First-principles data

Within DFT-r2SCAN, an In atom (bonded to 5 O; 3.73 Å from the defect) at an O vacancy (charge +2; the missing O was bonded to 1 In, 1 Ga and 1 Zn; nearest metals Ga at 2.1 Å, In at 2.4 Å, Zn at 2.4 Å, Zn at 2.8 Å and In at 3.2 Å) in low-density a-InGaZnO4 (ρ = 5.24 g/cm³) (remark: such values missed their lab check, which had only other elements; a learned potential made the glass; the sign means little, as η is near 1) is found to have an indium-115 quadrupolar coupling C_Q of 254 MHz and a ηQ of 1.